First-principles data

We ran r²SCAN on a Ga atom (bonded to 4 O; 3.60 Å from the defect) at an O vacancy holding one H (charge -1; as H on metal; the missing O was bonded to 2 In and 2 Ga; nearest metals Ga at 1.8 Å, Ga at 2.3 Å, In at 2.5 Å, Zn at 3.4 Å and In at 3.5 Å) in melt-quenched amorphous InGaZnO4 (quench rate 270 K/ps) (remark: not checked against measurements; a learned potential made the glass; the structure isn't a minimum in HSE06; it may ionize in a larger cell; metals trap two of the electrons, and in HSE06 such forms are almost never as stable as charge +1; includes a lasting rearrangement of the glass; without the cell's charged background, about 0.2 eV higher per unit of positive charge; with the core hole its sign may differ) and found that its ΔE_B(Ga 1s, initial state) with respect to the pristine-film Ga average is -0.09 eV and its Ga 1s BE shift (initial state only, same atom, defective minus pristine) is -0.25 eV.